Computed values

Compound, Symmetry, System, measured, Method, Remark, Electron affinity [eV]
anatase HfO2, I41/amd, "(001) surface, 5.3 Å film", HfO2 (phase not stated): electron affinity 2.7 eV, HSE06 hybrid DFT, -, 1.8
In4GaPAs4, Imm2, "(010) surface, 4.2 Å film", -, DFT (PBE), -, 4.0
theta-Al2O3, -, "(100) slab, 11.5 Å thick", Al2O3 (phase not stated): electron affinity 1.35 eV, DFT (PBEsol), -, 2.6
LiBGeO4, "I-4, #82", "(100) slab, 6.8 Å thick", -, DFT-LDA, -, 4.2
InGaTe5, "I-4, #82", "(100) slab, 7.9 Å thick", -, HSE06@PBE, -, 3.8
SnO2, "P4_2/nmc, #137", "(100) slab, 14.4 Å thick", SnO2 (P42/mnm): electron affinity 4.3 eV, r2SCAN meta-GGA, -, 6.2
InAlPSb, "P3m1, #156", "(11-20) slab, 6.4 Å thick", -, DFT (PBE), -, 4.6
YInN2, "P4/nmm, #129", "(100) slab, 6.9 Å thick", -, DFT (PBEsol), -, 3.5
ordered Sb2Se1.5Te1.5, "P2/m, #10", "nanosheet, 1L", -, rev-vdW-DF2, -, 4.9
Sb2SeTe2, "R3m, #160", "nanosheet, 3-layer", -, r2SCAN+D4, doubtful, 4.9
hexagonal La2O3, -, "(0001) slab, 12.4 Å thick", La2O3 (P-3m1): electron affinity 1.9 eV, DFT (PBE), -, 1.5
r-BN, -, "nanosheet, 4-layer", "BN (cubic, F-43m): electron affinity -0.3 eV", rev-vdW-DF2, doubtful, 1.6